{"compound": "In6S7", "space_group": "P21/m", "method": "a search for surface states (r2SCAN)", "remark": "may differ on a face or cut of like energy", "theoretical in-gap extent of unoccupied surface states below the bulk CBM [eV]": 0.02, "theoretical energy by which filled surface states extend into the bandgap [eV]": 0.00, "theoretical total extent of surface states into the band gap [eV]": 0.02}
{"compound": "rhombohedral InYTe2", "space_group": "R-3m, #166", "method": "r2SCAN+rVV10", "enthalpy of formation [eV atom⁻¹]": -1.1}
{"compound": "chalcopyrite AlGaAs2", "method": "r2SCAN+rVV10", "enthalpy of formation [eV atom⁻¹]": -0.5}
{"compound": "tetragonal strontium dioxide", "space_group": "I4/mmm, #139", "experiment": "density = 4.78 g/cm³", "method": "DFT-r2SCAN", "density ρ [g/cc]": 4.76, "energy relative to the most stable decomposition products [meV per atom]": 9, "cohesive energy Ec [eV atom⁻¹]": 4.58}
{"compound": "Sc3CO2", "space_group": "C2/m", "method": "DFT-PBEsol", "volume per atom [Å³/atom]": 11}
{"compound": "monoclinic AlMgSbTe", "space_group": "Pc, #7", "method": "r2SCAN+rVV10", "density ρ [g/cc]": 4.00, "energy relative to the most stable decomposition products [meV per atom]": 50, "cohesive energy Ec [eV atom⁻¹]": 3.30}
{"compound": "rhombohedral Sn3Ir2Ge", "space_group": "R-3m, #166", "method": "DFT-r2SCAN", "volume per atom [Å³/atom]": 20}
{"compound": "Li17Zr9N17", "space_group": "R3m", "method": "DFT-r2SCAN", "enthalpy of formation [eV atom⁻¹]": -1.3}